First-principles data

At the HSE06 hybrid DFT level, CaPdSe2O6 [C2/c] shows a mean bond length between the Ca site and its 8 nearest neighbours of 2.541 angstrom.